First-principles data

Formula, Case, Functional, Remark, In 3d XPS binding energy shift vs. the mean over In atoms in the defect-free film [eV]
InGaZnO4 in the amorphous phase, "In atom (with a share of the trapped electrons; neighbours O at 2.10, 2.17, 2.31 and 2.33 Å; nearest metal Zn at 2.57 Å; 1.66 Å from the defect) at an O vacancy (charge 0; the missing O was bonded to 3 In and 1 Zn; nearest metals In at 1.7 Å, Zn at 1.7 Å, In at 2.3 Å, In at 2.6 Å and Ga at 3.6 Å)", r2SCAN ΔSCF, not checked against measurements; a learned potential made the glass, -0.34
amorphous In-Ga-Zn oxide (In:Ga:Zn = 2:1:1), "In atom (neighbours O at 2.10, 2.11, 2.16, 2.24, 2.24 and 2.42 Å; nearest metal Zn at 3.26 Å), defect-free, quenched sample 6", LAK ΔSCF on r2SCAN geometries, not checked against measurements; a learned potential made the glass, -0.35